{"compound": "rock salt CaTe", "space_group": "Fm3̄m, no. 225", "system": "(110) plane strained biaxially by +4.5%", "method": "MACE-MPA-0+D3(BJ) (machine-learned potential)", "strain energy E_s [meV/atom]": 30.12, "average of the two in-plane principal stresses (tension taken as positive) [GPa]": 3.189}